First-principles data

| compound | symmetry | system | theory | remark | result |
|---|---|---|---|---|---|
| indium(III) arsenide (InAs) | F-43m, cubic | pure shear stress on the (111) plane in the [11-2] direction | HSE06 on r²SCAN geometries | on a coarse k-mesh that may miss the band edges | band gap at the r2SCAN maximum stress 0.35 eV |
| beryllia (BeO) | P63mc, hexagonal | wurtzite-type, stretched along [10-10] with transverse and shear stresses relaxed to zero | HSE06 on r²SCAN geometries | on a coarse k-mesh that may miss the band edges | band gap at the r2SCAN maximum stress 8.11 eV |
| scandium mononitride (ScN) | Fm-3m, cubic | stretched along [111], otherwise unconstrained | HSE06 on r²SCAN geometries | past the first instability in r2SCAN; on a coarse k-mesh that may miss the band edges | band gap at the r2SCAN maximum stress 0.00 eV |
| hafnia (HfO2) | Pca21, orthorhombic | decohesion between adjacent (010) planes, polar orthorhombic structure, axes b < c < a, cut between atomic planes 0.71 Å apart, with O outermost on both sides | r2SCAN meta-GGA | on a k-mesh that may miss the band edges | theoretical band gap at a rigid opening of 1.4 Å 3.64 eV; theoretical band gap at a rigid opening of 1.9 Å 3.38 eV; theoretical band gap at a rigid opening of 2.6 Å 3.17 eV; theoretical band gap at a rigid opening of 3.6 Å 3.14 eV |